Simulation summary

thermal ALD of Rh on Rh(111) from [RhCl(CO)2]2, then (CH3)3CNH2 (doses: 10 Pa for 2 s then 100 Pa for 10 s, with 5 s purges) was studied in a mean-field microkinetic model on r2SCAN+rVV10//rev-vdW-DF2 (worse than guessing on published processes) (remark: this model missed its lab check; the model has no sink for the precursor's carbon, so any that stays limits growth; the slab's lower magnetic state isn't used; no growth of Rh, with solid C favoured; that may be false, as this functional puts deposition too far uphill; not yet steady), where its net Rh growth per cycle at 100 °C equals 0.00 atoms/nm².